Computed values

LDA+U run on Ga1 Li2 O4 V1 (space group I-4) finished: net magnetization = 0.25 Bohr magnetons per atom
rVV10 run on SrVP2O8 (space group C2/m) finished: net magnetization = 0.08 Bohr magnetons per atom
WC run on ordered Hf0.5Ti0.5Mn2 (space group F-43m) finished: net magnetization = 0.35 Bohr magnetons per atom
DFT-PBEsol run on Heusler Zr2TiAl finished: net magnetization = 0.35 Bohr magnetons per atom
DFT-r2SCAN run on Mo1 Ni1 Pt2 (space group P4/mmm) finished: net magnetization = 0.50 Bohr magnetons per atom
DFT-PBEsol run on Fe1 Mn2 Si1 (space group F-43m) (remark: not the ground state; doubtful) finished: net magnetization = 0.51 Bohr magnetons per atom
LDA+U run on Bi2 Eu1 I1 O4 (space group P4/mmm) finished: net magnetization = 0.75 Bohr magnetons per atom
PBEsol+SOC run on AgScMnCl6 (space group P312) finished: net magnetization = 0.56 Bohr magnetons per atom
DFT-PBEsol run on FeNiP (space group P-62m), +1.8% shear strain between [11-20] and [0001] finished: net magnetization = 0.39 Bohr magnetons per atom
HISS run on Cu4 Fe1 S4 (space group I-42m), uniaxial ε_[001] = +3%, ε⊥ = 0 finished: net magnetization = 0.44 Bohr magnetons per atom
r²SCAN+rVV10 run on Mo2 Nb2 Se5 Te3 (space group P3m1) finished: net magnetization = 0.14 Bohr magnetons per atom
DFT-r2SCAN run on Ca2 Fe1 O3 (space group Immm) finished: net magnetization = 0.66 Bohr magnetons per atom
OFR2 run on manganese diboride (space group P63/mmc), with the lattice vectors of WB2 finished: net magnetization = 0.83 Bohr magnetons per atom [experimental value: unstrained MnB2 (AlB2 type, P6/mmm): saturation moment per atom 0.0833 μB (bulk magnetic measurements)]
WC run on In2 Mn1 (space group P4/mmm) finished: net magnetization = 0.92 Bohr magnetons per atom
PBEsol+SOC run on WRuCoNi (space group Pmmm) finished: net magnetization = 0.18 Bohr magnetons per atom
DFT-HSE06 run on Co1 O8 S2 Sr1 (space group C2/m), with the lattice vectors of BaCoS2O8 finished: net magnetization = 0.25 Bohr magnetons per atom
PBEsol+SOC run on Tl2VF6 (space group Fm-3m), -0.8% uniaxial strain along [111] finished: net magnetization = 0.11 Bohr magnetons per atom
DFT-r2SCAN run on CaRuNiO6 (space group P312), on the lattice of BaRuNiO6 finished: net magnetization = 0.22 Bohr magnetons per atom
r²SCAN-L run on TiNbO4 (space group I-4m2), +2% uniaxial strain along [001] finished: net magnetization = 0.11 Bohr magnetons per atom
r²SCANh run on Ga1 O8 V3 (space group Cm), under uniaxial strain of -1.2% in the [010] direction finished: net magnetization = 0.17 Bohr magnetons per atom
TM run on Au5 Mn1 (space group P-62m), at 3 gigapascals finished: net magnetization = 0.71 Bohr magnetons per atom
r²SCAN+rVV10 run on copper(II) metasilicate (space group Pmma), +0.5% (001) biaxial strain (remark: not the ground state) finished: net magnetization = 0.20 Bohr magnetons per atom
LAK run on Ga1 Ni2 Pd1 (space group P4/mmm) finished: net magnetization = 0.25 Bohr magnetons per atom
MS-B86bl run on Rh1 V1 (space group Pm-3m), with the lattice vectors of VCo finished: net magnetization = 0.83 Bohr magnetons per atom
r²SCAN+rVV10 run on Al1 Cu3 Ni2 (space group P3m1), with the lattice vectors of Ru3AlNi2 finished: net magnetization = 0.19 Bohr magnetons per atom
DFT-PBEsol run on MnTe5 (space group P2/m) finished: net magnetization = 0.00 Bohr magnetons per atom
DFT-HSE06 run on Ca2 Ni1 Pd1 (space group Fm-3m), with the lattice vectors of Ca2PtPd (remark: doubtful) finished: net magnetization = 0.08 Bohr magnetons per atom
r²SCAN+SOC run on Cu1 Ge2 Mn1 Pd1 (space group I-4m2) finished: net magnetization = 0.77 Bohr magnetons per atom
DFT-r2SCAN run on Ba2 Ca1 O6 Ru1 (space group I4/m) (remark: not the ground state; doubtful) finished: net magnetization = 0.20 Bohr magnetons per atom
LDA+U run on Nd3SrN (space group Pm-3m) finished: net magnetization = 2.08 Bohr magnetons per atom
TM run on Cu1 O2 S1 Si1 (space group Pmc21) finished: net magnetization = 0.08 Bohr magnetons per atom
DFT-r2SCAN run on Mn3 Ti2 Y1 (space group P4/mmm) (remark: doubtful) finished: net magnetization = 1.18 Bohr magnetons per atom